1. SnScTh in I4/mmm: PBEsol E$_f$ -0.53 eV per atom